Calculated properties

r²SCAN with HSE06 band edges gives Ca₅Si₃ deposited on Ge(111) an electron Schottky barrier of 0.560 eV and a hole Schottky barrier of 0.0923 eV. r²SCAN+rVV10 predicts that the Cu₂CdSiTe₄(110)/Sr₂SnS₄(100) interface has a W_sep of 0.650 J m-2, a minimum distance across the interface d_min of 2.19 angstrom and an interface dipole potential step ΔV of 0.830 eV. r²SCAN+rVV10 with HSE06 band edges gives OsAl₂(001) on a MgF₂(110) substrate a ΔE_v (film relative to the substrate) of 6.97 eV and a ΔE_c (film relative to the substrate) of -1.63 eV. r²SCAN+rVV10 predicts that the Yb₃Si₅(101̄0)/Ge₂As₂Te₅(0001) interface has a minimum distance across the interface d_min of 2.65 angstrom and an interface dipole potential step ΔV of -0.734 eV. HSE06 with r²SCAN's spin-orbit shift gives a bilayer with CaFI on top of CdI₂ a calculated E_g(bottom layer) of 3.12 eV and a calculated E_g(top layer) of 5.25 eV. r²SCAN+rVV10 gives the AlInN₂(010) [wurtzite (10-10)]/MgTi₂O₅(110) interface a W_sep of 2.19 J m-2, a minimum distance across the interface d_min of 2.03 angstrom and an interface dipole potential step ΔV of -0.288 eV. HSE06 with r²SCAN's spin-orbit shift predicts that a bilayer with MoSSe on top of MoTeS has a calculated E_g(bottom layer) of 1.49 eV and a calculated E_g(top layer) of 1.94 eV. r²SCAN+rVV10 predicts that TiN(001) on In2O3(110) (bixbyite structure) has an interlayer distance at the interface of 1.91 angstrom. r²SCAN+rVV10 gives the Au(111)/ZrSe₃(001) interface a minimum distance across the interface d_min of 2.67 angstrom and an interface dipole potential step ΔV of 0.244 eV. r²SCAN+rVV10 with HSE06 band edges predicts that I4/mcm Ta5Si3(110) on P212121 ZnO2H2(001) (remark: this method failed a lab check: a barrier's change between two metals on one substrate) has an electron Schottky barrier of 0.492 eV and a hole Schottky barrier of 4.43 eV. r²SCAN+rVV10 with HSE06 band edges gives Fm-3m Ag(111) on P-3m1 BaMg2Sb2(0001) (remark: this method failed a lab check: a barrier's change between two metals on one substrate) an electron Schottky barrier of 0.412 eV and a hole Schottky barrier of 0.754 eV. HSE06+SOC predicts that the junction between Al₀.₇₅In₀.₂₅N and In₀.₃₁₂₅Al₀.₄₃₇₅Ga₀.₂₅N, (0001) orientation, at the in-plane lattice constant of ZnO has a ΔE_c (second layer relative to the first layer) of -0.442 eV, a calculated E_g(first layer) of 3.56 eV and a calculated E_g(second layer) of 2.77 eV.